Relaxed structures from a DFT study of SiMe3Cl adsorbed on fluorinated bixbyite In2O3(111), with 10.1 F per nm²

They can include metastable forms and reference structures, such as a clean host or a free molecule. Learned potentials proposed many of the starting structures, and made any amorphous part.

A slab (F18In48O63), relaxed in r2SCAN+rVV10 with the first 40 atoms held:
129
Lattice="14.3236 0 0 -7.1618 12.4046 0 0 0 26" pbc="T T F"
O -0.072 6.263 5
O 1.769 9.211 5
O -1.705 9.331 5
O 3.417 6.011 5.369
O -3.668 6.436 5.37
O 0.243 12.359 5.369
O 10.505 0.03 5.508
O 8.788 2.981 5.468
O 1.933 3.287 5.507
O 5.347 3.3 5.468
O 7.343 6.12 5.468
O 9.039 9.083 5.508
In -0.003 8.268 5.784
In 6.966 1.944 5.857
In 9.152 5.06 5.857
In 5.36 5.396 5.857
In -1.804 5.543 5.966
In 3.259 8.071 5.965
In -1.462 11.191 5.966
In 10.611 2.016 6.104
In 3.6 2.203 6.105
In 1.517 5.307 6.093
In 7.268 8.181 6.105
In -3.327 8.433 6.094
In 1.802 11.065 6.093
In 0.326 2.225 6.333
In -5.4 11.005 6.333
In 5.066 11.575 6.333
O 1.904 0.682 6.372
O 12.775 1.308 6.37
O 6.798 10.41 6.373
O 5.116 0.781 6.595
O 11.085 4.04 6.595
O 5.277 7.579 6.595
O -0.346 4.232 6.854
O 3.665 9.989 6.854
O -3.326 10.585 6.854
O 1.596 7.308 7.069
O -1.633 7.364 7.07
O 0.03 10.133 7.069
O 7.247 2.197 7.924
O 5.408 5.039 7.936
O 8.809 5.135 7.918
O 10.549 1.826 8.218
O 3.43 2.382 8.224
O 7.461 8.187 8.23
O 1.982 11.617 8.338
O 1.923 4.907 8.407
O -3.923 8.281 8.36
O 0.303 2.002 8.499
O -5.614 11.122 8.478
O 5.311 11.691 8.466
In 2.048 0.829 8.823
In 5.342 1.288 8.775
In 12.578 1.357 8.786
In 10.518 4.035 8.761
In 5.59 7.102 8.783
In 6.858 10.203 8.824
In 7.133 4.055 8.944
In 0.024 4.181 9.001
In -3.584 10.292 8.975
In 3.551 10.336 8.969
In 8.734 1.154 9.101
In 8.926 6.939 9.105
In 1.779 6.984 9.126
In -2.066 7.388 9.124
In 0.256 10.477 9.135
In 3.796 4.28 9.201
O 5.172 9.074 9.49
O -3.251 12.319 9.477
O 6.859 0.09 9.634
O -1.933 3.414 9.561
O -0.287 6.328 9.61
O -1.59 9.47 9.568
O 1.816 9.049 9.731
O 10.773 5.925 9.798
O 3.811 6.488 9.76
O 7.089 5.909 9.873
O 5.473 3.076 9.952
O 8.925 3.272 9.97
O 1.738 0.764 10.904
O 12.712 0.93 10.892
O 7.159 10.455 10.977
O 3.702 10.793 11.041
O -3.833 10.17 11.138
O 9.065 0.838 11.159
O 0.191 4.037 11.165
O 8.778 7.523 11.193
O 3.432 4.236 11.329
F 1.711 6.442 11.324
O -2.035 7.484 11.541
F 5.906 7.483 11.461
O 0.167 10.566 11.532
In -1.591 2.954 11.692
In -1.706 9.511 11.735
In 5.33 9.522 11.746
In -3.682 12.288 11.707
In 0.065 0.039 11.844
In 7.133 0.215 11.838
In -0.362 6.187 11.795
O 5.212 0.969 11.905
F 7.05 3.75 11.886
In 7.382 5.962 11.928
In 2.007 9.572 11.917
In 3.804 6.383 11.959
In 10.52 6.472 11.96
In 10.881 0.207 12.068
In 9.088 2.974 12.082
In 8.77 9.411 12.128
In 4.993 3.025 12.164
F -2.191 4.963 12.326
O 3.633 8.405 12.445
F 0.307 8.174 12.526
O 10.992 2.257 12.606
In 1.74 3.803 12.577
O 9.156 5.068 12.589
F 5.546 5.528 12.84
F -0.046 1.973 12.933
F 2.852 2.14 12.992
F -2.234 10.99 13.046
F -5.465 11.441 13.002
F 5.525 11.595 12.962
F 7.826 1.667 13.237
F 6.989 9.053 13.191
F 2.379 11.31 13.215
F -4.167 8.213 13.283
F 0.263 5.113 13.485
F 2.828 5.362 13.55
F 5.249 3.163 14.093
